Computed values

With PBE+D3(BJ), we obtain for a sheet of ZrSSe in P63mc (1-layer slab) a mean nearest-neighbour distance of 2.617 Å, a separation of the outermost nuclei along the surface normal of 3.262 Å and a lattice constant a of 3.597 Å.
With PBEsol, we obtain for the (010) surface of TiW in Cmmm (4.5 Å film) a mean nearest-neighbour distance of 2.602 Å, a slab thickness between the outermost nuclei of 2.185 Å and a shortest nearest-neighbor distance of 2.513 Å.
With PBEsol, we obtain for the (10-10) facet of ZrTaN2 in P-3m1 (5.2 Å thick film) a mean nearest-neighbour distance of 2.111 Å, a slab thickness between the outermost nuclei of 3.752 Å and a shortest nearest-neighbor distance of 2.092 Å.
With PBEsol, we obtain for the (11-20) facet of GeSi3C3Sn in R3m (8.4 Å thick film) a mean nearest-neighbour distance of 1.952 Å, a slab thickness between the outermost nuclei of 8.673 Å and a shortest nearest-neighbor distance of 1.767 Å.
With PBE, we obtain for the (110) facet of fluorite-type Al2Cu in Fm-3m (12.3 Å thick film) a mean nearest-neighbour distance of 2.497 Å, a slab thickness between the outermost nuclei of 10.25 Å and a shortest nearest-neighbor distance of 2.491 Å.
Calculations on the (110) facet of rock-salt NaBr (4.2 Å thick film) with PBEsol yield a mean nearest-neighbour distance of 2.788 Å, a slab thickness between the outermost nuclei of 2.260 Å and a shortest nearest-neighbor distance of 2.788 Å.
Calculations on the (0001) facet of hcp Zn (7.0 Å thick film) with PBEsol yield a mean nearest-neighbour distance of 2.635 Å, a slab thickness between the outermost nuclei of 4.818 Å and a shortest nearest-neighbor distance of 2.635 Å.
Calculations on a sheet of RuOCl2 in Immm (N = 2 layers) with PBE+D3(BJ) yield a mean nearest-neighbour distance of 2.113 Å, a separation of the outermost nuclei along the surface normal of 8.933 Å and an average interlayer distance d of 5.700 Å.
With LDA, we obtain for the (001) facet of Pt2Ni3Cu in P2/m (6.2 Å thick film) a mean nearest-neighbour distance of 2.491 Å, a slab thickness between the outermost nuclei of 4.087 Å and a shortest nearest-neighbor distance of 2.473 Å.
With PBEsol, we obtain for the (111) facet of AuCu3-type YIn3 in Pm-3m (5.3 Å thick film) a mean nearest-neighbour distance of 3.005 Å, a slab thickness between the outermost nuclei of 2.860 Å and a shortest nearest-neighbor distance of 2.981 Å.
With PBE, we obtain for the (11-20) facet of ScAlO3 in R3c (10.2 Å thick film) a mean nearest-neighbour distance of 1.898 Å, a slab thickness between the outermost nuclei of 9.309 Å and a shortest nearest-neighbor distance of 1.808 Å.
Calculations on the (11-20) facet of TiMo3C2N2 in P-3m1 (4.3 Å thick film) with LDA yield a mean nearest-neighbour distance of 2.028 Å, a slab thickness between the outermost nuclei of 2.712 Å and a shortest nearest-neighbor distance of 1.980 Å.